First-principles data

| crystal | symmetry | system | method | result |
|---|---|---|---|---|
| TaSi3C4 | Cm | +1% biaxial strain in the (100) plane | PET-OMat-S (machine-learned potential) | total energy per atom referenced to zero strain 2.517 meV per atom; mean in-plane stress (negative in compression) 3.755 GPa |
| Au2CuInSn4 | #10 | +2.25% [100] uniaxial strain, lateral dimensions fixed | r²SCAN | mean nearest-neighbour (NN) spacing 2.782 Å; minimum first-shell distance around In 2.815 Å; first-shell In bond distance (max.) 3.232 Å |
| LiFeNbO4 | #74 | shear strain of +1.5% between the [100] and [010] directions | PBE | net magnetic moment μ 0.57 μB/atom |
| CaLa4CdSe8 | #82 | - | PBE | ΔHf -1.79 eV per atom |